Compound; Symmetry; Case; Theory; Remark; Lowest principal value of the migration dipole tensor, P_saddle − ⟨P_ground⟩ with the ground state averaged over its orientations (positive when it dilates the lattice) [eV]; Intermediate principal value of the saddle-point elastic dipole tensor relative to the orientation-averaged ground state (positive = expansive) [eV]; Largest principal value of the saddle-point elastic dipole tensor relative to the orientationally averaged ground-state dipole tensor (positive for lattice expansion) [eV]
GaP; -; migration of the Ti interstitial, path: the lowest for long-range travel, charge +1; HSE06; "a doubtful electronic state; not checked against measurements"; 1.1; 6.1; 9.2
BN; F-43m; migration of the In interstitial, path: the lowest for long-range travel, charge +1; HSE06; not checked against measurements; -22.5; 5.4; 20.6
rock-salt ZrN; Fm-3m; vacancy-assisted diffusion of substitutional Ni on Zr sites, path: the lowest for long-range travel; r2SCAN; "a rival form or path lies close; not checked against measurements"; 1.9; 5.4; 17.4
theta-Al2O3; -; migration of the Pd interstitial, path: the lowest for long-range travel along one line, charge +2; HSE06; "a rival form or path lies close; not checked against measurements"; -10.7; 8.3; 14.5
rutile SnO2; P42/mnm; V migration by the interstitial mechanism, path: the lowest for long-range travel along one line, charge +4; PBEsol; "the supercell may bias an open shell's anisotropy; not checked against measurements"; 3.5; 4.4; 4.4
α-quartz GeO2; P3_121; migration of the Mg interstitial, path: the lowest for long-range travel along one line, charge +2; r2SCAN; "a rival form or path lies close; not checked against measurements"; -3.1; -1.6; 5.2
rock-salt TaC; -; vacancy-assisted diffusion of substitutional In on Ta sites, path: the lowest for long-range travel; r2SCAN; "a rival form or path lies close; not checked against measurements"; 6.4; 9.0; 33.5
MgO; Fm-3m; Co migration by the interstitial mechanism, path: the lowest for long-range travel, charge +1; HSE06; "a rival form or path lies close; the supercell may bias an open shell's anisotropy; not checked against measurements"; -13.1; 3.7; 11.3
W; -; vacancy-assisted diffusion of substitutional Ni on W sites, path: the lowest for long-range travel; RPBE; the same calculation in PBEsol missed its lab check; -4.1; 2.3; 2.6
Si2N2O; Cmc21; Al migration by the interstitial mechanism, path: the lowest for long-range travel along one line, charge +3; PBEsol; not checked against measurements; 1.8; 13.7; 20.9
rhombohedral LaAlO3; R-3c; Ge migration by the interstitial mechanism, path: the lowest for long-range travel along one line, charge +4; HSE06; "rough, as the host's stress is far from linear; a rival form or path lies close; not checked against measurements"; -4.6; -0.8; 22.5
cubic BAs; F-43m; migration of the Be interstitial, path: the lowest for long-range travel, charge +2; HSE06; not checked against measurements; 0.5; 3.2; 3.2